Computed values

Task: estimate the r2SCAN+rVV10 result for a full inhibitor layer of acetic acid (bound by AcOH + OH* → C2H3O2* + H2O) on Cu2O(100) with 5.6 bridging OH per nm² (a model of copper's native oxide) (1.43 nm² cell, 5.6 molecules per nm²) (remark: this method missed its lab check on layers' densities and losses).
Answer: average energy change of the reaction per molecule -0.23 eV and ΔE_r of re-attaching the weakest-held molecule -0.09 eV

Q: What does PBEsol + Boltzmann transport with a constant mean free path give for NaMo6Se8 (R-3) (r2SCAN structure) (remark: the same calculation in r2SCAN missed its lab check)?
A: The effective carrier density derived from the magnitude of the averaged Hall coefficient at 295 K is 1.05 ×10²² cm⁻³ and the Hall mobility at 295 K divided by the mean free path in nm is 1.31 cm²/Vs.

Q: What does HSE06-D3//r2SCAN+rVV10 give for AlMe2Cl adsorbed on a free monolayer of MoSe2 (adsorbed as the whole molecule, 0.66 per square nanometre) (remark: not checked against measurements; counts from the monomer, though the vapour can be largely dimers)?
A: The adsorption energy (negative if bound) is -0.88 eV.

Q: What does TASK on r2SCAN+rVV10 geometries give for an MFM capacitor at V = 0 (film: Pca21 ZrO₂ (001), both electrodes: Ru (0001)) (thickness 8 cation layers, hcp-Ru strained to the film's in-plane lattice, single domain, abrupt interfaces, cubic fluorite as the polarization reference) (remark: the same calculation in HSE06 missed its lab check; the electrode is strained by up to 5.5%)?
A: The electron Schottky barrier height with polarization pointing away from the interface is 2.30 eV, the electron SBH at the interface on the head side of the polarization vector is 2.55 eV, the hole barrier Φ_h at the interface with negative bound polarization charge is 2.82 eV and the E_F − E_V at the interface that the polarisation points towards is 2.57 eV.